Calculated properties

When Fe2IrSi (R-3m) is calculated with r²SCAN, the net spin moment is 1.3 μB per atom.
We ran r²SCAN on Rb2LiWBr6 (P-6m2) and found that its average volume per atom is 31 Å3/atom.